HSE06 gives Ge substituting for Al in InAlP2 (space group P-4m2) (1 in 8) (remark: doubtful) a M_tot per cell of 0.000 Bohr magnetons and a maximum local spin moment of 0.000 Bohr magnetons. PET-OMat-S (machine-learned potential) gives a (111)-oriented L12-ordered PtFe₃ surface (4.2 Å thick) a surface energy per unit area of 1.93 J m-2. PET-OMat-S (machine-learned potential) predicts that K substituting for Ba in BaCaAl8 (space group Cmmm) (1 in 4) has a substitution energy E_sub of 1.36 eV. MACE-MPA-0 (machine-learned potential) gives a neutral Li interstitial in ThHf2O6 (space group P-31m) (27-atom cell, from the pure elements) an energy of formation of -0.48 eV.